DFT results

monoclinic HfO₂(001) after fluorination, with 7.6 F atoms/nm² in bridge sites, C atom (bonded to 2 H, O and C) of intact adsorbed EtOH, coverage 0.95 per nm² by PBEsol ΔSCF on r2SCAN+rVV10 geometries (remark: not checked against measurements; one of several forms of this termination; the surface is metastable, as it has a lower form) -> C 1s core-level shift (CLS) vs. gas-phase EtOH C bonded to 2 H, O and C -0.05 eV
pristine (0001) facet of β-phase Si₃N₄, C atom (in C3H7O; bonded to 3 H and C; one of 2 alike) of reacted AlMe2(OiPr) (split into Al (on N), 2 × CH3 (on Si) and C3H7O (on Si)), coverage 0.67 per nm² by r2SCAN ΔSCF on r2SCAN+rVV10 geometries (remark: not checked against measurements; the surface is metastable, as it has a lower form; other products may be lower) -> ΔEB(C 1s) vs. C bonded to 3 H and C in AlMe2(OiPr)(g) -0.45 eV, initial-state part of the C 1s shift (relative to C bonded to 3 H and C in gaseous AlMe2(OiPr)) 0.66 eV, final-state (screening) contribution to the C 1s core-level binding-energy shift relative to C bonded to 3 H and C in gaseous AlMe2(OiPr) -1.11 eV
amorphous SiO2 with 4.1 OH per nm², C atom (in a molecule with no bond to the surface; bonded to 3 H and C; C-C 1.50 Å; one of 2 alike) of intact adsorbed (2,4-dimethylpentadienyl)(ethylcyclopentadienyl)ruthenium, coverage 0.69 per nm² by r2SCAN ΔSCF on r2SCAN+rVV10 geometries (remark: not checked against measurements; one small patch, and a learned potential made the glass; the surface is metastable, as it has a lower form) -> core-level C 1s binding-energy shift (relative to C bonded to 3 H and C in gaseous Ru(EtCp)(dmpd), C-C 1.50 Å) 0.08 eV, initial-state part of the C 1s shift (relative to C bonded to 3 H and C in gaseous Ru(EtCp)(dmpd), C-C 1.50 Å) 0.56 eV, final-state (screening) part of the C 1s shift (relative to C bonded to 3 H and C in gaseous Ru(EtCp)(dmpd), C-C 1.50 Å) -0.48 eV
pristine Cu(110), C atom (in C2H5Zn; bonded to 3 H and C) of the adsorbed product of the step ZnEt2 → ZnEt* + Et*, coverage 0.93 per nm² by PBEsol ΔSCF on r2SCAN+rVV10 geometries (remark: not checked against measurements; the product may have lower forms) -> ΔBE (C 1s, adsorbate-free surface WF added) vs. C bonded to 3 H and C in DEZn gas -1.60 eV
TiO₂(101) (anatase, clean surface), C atom (in C9H21O3Ti; bonded to H, O and 2 C; C-O 1.45 Å, C-C 1.51 to 1.52 Å; one of 2 alike) of the adsorbed product of the step Ti(OiPr)4 → Ti(OiPr)3* + OiPr*, coverage 0.86 per nm² by r2SCAN ΔSCF on r2SCAN+rVV10 geometries (remark: not checked against measurements; the product may have lower forms) -> core-level C 1s binding-energy shift (relative to C bonded to H, O and 2 C in gaseous Ti(OiPr)4) 0.20 eV, initial-state part of the C 1s shift (relative to C bonded to H, O and 2 C in gaseous Ti(OiPr)4) 1.35 eV, final-state (screening) part of the C 1s shift (relative to C bonded to H, O and 2 C in gaseous Ti(OiPr)4) -1.15 eV
hydroxylated wurtzite ZnO(0001), with 5.6 bridging OH per nm², C atom (in C4H10Ga; bonded to 2 H, C and Ga; one of 2 alike) of reacted GaEt3 (split into C4H10Ga (on O) and C2H5 (on Zn)), coverage 0.92 per nm² by HSE06 ΔSCF on r2SCAN+rVV10 geometries (remark: not checked against measurements; the slab has an unscreened polarization field; other products may be lower) -> CLS of C 1s relative to C bonded to 2 H, C and Ga in triethylgallium vapour -2.75 eV
pristine Ru(0001), C atom (bonded to 3 H and N; one of 8 alike) of intact adsorbed Hf(NMe2)4, coverage 0.99 per nm² by RPBE ΔSCF on r2SCAN+rVV10 geometries (remark: not checked against measurements) -> core-level C 1s binding-energy shift (relative to C bonded to 3 H and N in gaseous Hf(NMe2)4, a mean over 8 such atoms, after adding the adsorbate-free surface's work function) -0.53 eV
Mo(110) with one threefold-site O atom per two top-layer Mo atoms (2×1 periodicity), C atom (bonded to 2 F, and to 2 Mo of the surface) of intact adsorbed CF2, coverage 0.89 per nm² by PBEsol ΔSCF on r2SCAN+rVV10 geometries (remark: not checked against measurements) -> shift in C 1s core ionisation energy (binding energy plus adsorbate-free surface work function) relative to carbon attached to 2 F in CF₂ gas -6.73 eV
pristine Ir(111), C atom (in C5H4; bonded to H and 2 C, and to Ir of the surface; C-C 1.48 to 1.49 Å, C-surface Ir 2.08 Å; one of 2 alike) of the adsorbed product of the step C5H5* → C5H4* + H* (earlier: Cp is adsorbed alone), coverage 0.98 per nm² by PBEsol ΔSCF on r2SCAN+rVV10 geometries (remark: not checked against measurements; the product may have lower forms) -> core-level C 1s binding-energy shift (relative to C bonded to H and 2 C in gaseous CpH, C-C 1.35 to 1.46 Å, after adding the adsorbate-free surface's work function) -0.78 eV
α-Al₂O₃ (0001) (hydroxylated, bridging OH: 15.3 nm⁻²), C atom (in C2H5Ga; bonded to 3 H and C) of the adsorbed product of the step O-H* + O-GaEt2* → (O)2GaEt* + C2H6 (earlier: GaEt3 binds at O-H and loses Et as C2H6), coverage 0.73 per nm² by HSE06 ΔSCF on r2SCAN+rVV10 geometries (remark: not checked against measurements; the product may have lower forms) -> C 1s chemical shift ΔEb against C with 3 H and one C as neighbours in triethylgallium vapour -0.86 eV
Si(100)-2×1 surface saturated with H–Si–Si–OH dimers, all oriented the same way within a row, C atom (in a molecule with no bond to the surface; bonded to 3 F and C) of intact adsorbed CF3COOH, coverage 0.85 per nm² by HSE06 ΔSCF on r2SCAN+rVV10 geometries (remark: not checked against measurements; the surface is metastable, as it has a lower form; at best metastable, as a reacted form is lower; less sure, as electrons probably drifted into a level that the hole pulls down) -> C 1s core-level shift with respect to C bound to 3 F and another C in gaseous CF₃COOH -1.60 eV
bare W(110), C atom (bonded to 2 H, C and Zn) of intact adsorbed ZnEt2, coverage 0.88 per nm² by r2SCAN ΔSCF on r2SCAN+rVV10 geometries (remark: not checked against measurements; at best metastable, as a reacted form is lower) -> core-level C 1s binding-energy shift (relative to C bonded to 2 H, C and Zn in gaseous ZnEt2, after adding the adsorbate-free surface's work function) -1.55 eV, initial-state part of the C 1s shift (relative to C bonded to 2 H, C and Zn in gaseous ZnEt2, after adding the adsorbate-free surface's work function) 0.88 eV, final-state (screening) part of the C 1s shift (relative to C bonded to 2 H, C and Zn in gaseous ZnEt2, after adding the adsorbate-free surface's work function) -2.43 eV